DFT results

| compound | space group | theory | result |
|---|---|---|---|
| ScNb(PO4)2(SO4) | Cc | r²SCAN | NN S–O separation 1.45 angstrom; NN P–O separation 1.49 angstrom; NN Nb–O separation 1.89 angstrom; NN Sc–O separation 2.03 angstrom |
| Cs3LaNp2Te6 | C2/m | HSE | computed electronic band gap 1.8 eV |
| Na3WN3 | Cc | r²SCAN | average net Bader charge per Na atom 0.85 e; average net Bader charge per W atom 2.34 e; average net Bader charge per N atom -1.63 e |
| NdCoAsO | P4/nmm | r²SCAN | formation energy from the elements -1.9 eV atom⁻¹ |